Si2CO6 (C2), +1% biaxial strain in the (001) plane by DFT (PBEsol) => longest C–neighbour distance in the first coordination sphere 1.390 Å, (001) out-of-plane strain -0.561 %
TiGeSe (P4/nmm) by DFT (PBEsol) => E<sub>form</sub> -0.87 eV/atom